First-principles data

| crystal | symmetry | functional | states at the Fermi level per eV per atom of its element (Fe 3d) | states at the Fermi level per eV per atom of its element (Co 3d) | states at the Fermi level per eV per atom of its element (Ni 3d) |
|---|---|---|---|---|---|
| Fe4CoNi7 | P-1 | DFT-r2SCAN | 0.46 | 0.63 | 0.52 |